First-principles data

| compound | symmetry | case | method | maximum first-shell Te–neighbour separation r<sub>max</sub> [Å] | mean strain normal to the load axis [%] |
|---|---|---|---|---|---|
| TiTe3 | P21/m | +3% uniaxial strain along [100] | r2SCAN+D3(BJ) | 3.471 | -0.338 |